Computed values

AgCu₂I₄ (space group P4̄2m, No. 111), V_I (q = 0), 28-site supercell; r2SCAN; mean outward shift of the defect site's first shell of neighbours 0.800 Å; largest shift of a host atom 0.824 Å
CaMg₅P₄ (space group P3̄m1, No. 164), V_P (q = 0) (next to 3 Ca and 4 Mg), 40-site supercell; PBEsol (remark: doubtful: the moment doesn't fit the electron count, so bands are partly filled on this k-mesh); net spin moment of the cell 0.883 μB; largest spin moment on one atom 0.028 μB
Co₅Cu₂ (100) (space group Immm, No. 71), film thickness 3.7 Å; SevenNet-0 (machine-learned potential); surface energy 2.3 J/m²
Cd5SSe4 (space group Cm); M08-HX; calculated widest gap near the Fermi level 3.994 eV; calculated gap between filled and empty levels 3.994 eV